intermetallic LaY4 [R-3m], (0001) slab, 14.4 Å slab; r2SCAN meta-GGA; surface formation energy 0.98 J/m²
Cd5S4Se [R-3m], (11-20) slab, 3.8 Å slab; GGA-PBEsol; surface formation energy 0.49 J/m²
iron arsenide Fe3As [P6_3/mmc], (10-10) slab, 8.7 Å slab; HSE03 (remark: doubtful: it includes the strain energy of another functional's geometry); surface formation energy 0.62 J/m²
intermetallic Ti2NbIn [Fm-3m], (1 1 0) slab, 11.6 Å slab; r2SCAN meta-GGA; surface formation energy 1.89 J/m²
intermetallic ZrNiGa [P-62m], (10-10) slab, 11.8 Å slab; r2SCAN meta-GGA; surface formation energy 2.27 J/m²
In6PSb5 [C2], (100) surface, 20.4 Å film; MS-PBEl (remark: doubtful: it includes the strain energy of another functional's geometry); surface formation energy 0.36 J/m²
D019 Ni3In, (0001) slab, 8.3 Å slab; GGA-PBEsol; surface formation energy 1.77 J/m²
Cd2HgS2Se [Cmc2_1], (1 0 0) slab, 6.3 Å slab; GGA-PBEsol; surface formation energy 0.39 J/m²